Simulation summary

CdSnP2 (100) [I-42d] deposited on ZnSnAs2 (100) [I-42d], fit 2 by r2SCAN+rVV10 (remark: not checked against measurements) => hole barrier from CdSnP2 into ZnSnAs2 -0.40 eV, electron barrier from ZnSnAs2 into CdSnP2 0.16 eV